DFT results

| Crystal | Symmetry | Functional | Alloy formation enthalpy from the Cm parent compounds Bi4STe5 and Bi4SSe5 [meV per atom] |
|---|---|---|---|
| Bi4STeSe4 | Cm | rev-vdW-DF2 | -4.085 |